DFT results

- WSr<sub>2</sub>N<sub>3</sub> [P-1]: DFT-r2SCAN W–N nearest-neighbor distance 1.82 angstrom, Sr–N nearest-neighbor distance 2.55 angstrom
- Zn<sub>3</sub>Sr<sub>2</sub> [Cmcm]: DFT-r2SCAN shortest Zn–Zn distance 2.58 angstrom, Sr–Zn nearest-neighbor distance 3.27 angstrom
- Sb<sub>3</sub>AsSe<sub>6</sub> [P2<sub>1</sub>/m]: r2SCAN+rVV10 As–Se nearest-neighbor distance 2.42 angstrom, Sb–Se nearest-neighbor distance 2.60 angstrom
- Bi2Cr3O8 [P63mc]: r2SCAN+U Cr–O nearest-neighbor distance 1.94 angstrom, Bi–O nearest-neighbor distance 2.09 angstrom
- Ta2NbTe2Se4 [P3m1]: r2SCAN+rVV10 Ta–Se nearest-neighbor distance 2.61 angstrom, Nb–Te nearest-neighbor distance 2.78 angstrom
- Sc<sub>2</sub>AgS<sub>4</sub> [Fd-3m]: DFT-r2SCAN Ag–S nearest-neighbor distance 2.49 angstrom, Sc–S nearest-neighbor distance 2.57 angstrom
- Ba<sub>3</sub>NBr<sub>3</sub> [C2/m]: r2SCAN+rVV10 Ba–N nearest-neighbor distance 2.37 angstrom, Ba–Br nearest-neighbor distance 3.23 angstrom
- Cu<sub>3</sub>Pt<sub>4</sub>Mg [Pmma]: DFT-r2SCAN Pt–Cu nearest-neighbor distance 2.60 angstrom, Mg–Pt nearest-neighbor distance 2.66 angstrom